r²SCAN+rVV10 gives a substrate-free ZrO2 film 6 cation layers thick, cut parallel to the (100) plane of the antipolar Pbca crystal (Miller indices referred to a 10.1 × 5.3 × 5.1 Å cell, 1 NH3 adsorbed per 27 Å² surface cell on each side) (remark: not checked against measurements; sensitive to the arrangement of H) an abs. face-to-face vacuum-level offset of 0.01 eV and an IP − IP_bare (each from the bulk valence band edge and averaged over both faces) of -2.00 eV. HSE06 on r²SCAN+rVV10 geometries gives an unsupported (110) nanosheet comprising 8 cationic layers of m-HfO2 (P21/c) (each face with 3 O exchanged for NH per 38 Å²) (remark: not checked against measurements; sensitive to the arrangement of H) an abs. face-to-face vacuum-level offset of 0.01 eV and an IP − IP_bare (each from the bulk valence band edge and averaged over both faces) of -0.86 eV. r²SCAN on r²SCAN+rVV10 geometries gives an unsupported (-111) nanosheet comprising 5 cationic layers of m-Hf0.5Zr0.5O2 (P21/c) (alternating Hf and Zr planes, 4 O replaced by NH per 44 Å² cell on each surface) (remark: not checked against measurements; sensitive to the arrangement of H) an abs. face-to-face vacuum-level offset of 0.43 eV.